Computed values

Formula & Symmetry & Theory & ΔEf [eV atom⁻¹] \\
\hline
BaTiP2 & Cmcm & OFR2 & -1.1 \\